First-principles data

MgO (Fm-3m), Co on Mg's site, charge -1, spin 1, about Oh symmetry | DD-PBE0 on HSE06 geometries | N↑ − N↓ summed over all Co atoms: 1.92 electrons | N↑ − N↓ summed over all Mg atoms: -0.01 electrons | N↑ − N↓ summed over all O atoms: 0.09 electrons